Simulation summary

With r²SCAN+rVV10//rev-vdW-DF2, we obtain for 1,5-cyclooctadiene* + O* → cyclo[CH₂CH₂CHCHCH₂CHCHCH]* + OH* over Rh(100) (cod: 1,5-cyclooctadiene) (remark: the same calculation in rev-vdW-DF2 missed its lab check; a lower path, on which other bonds change too, may exist) an activation barrier from reactants adsorbed at infinite separation of 1.21 eV.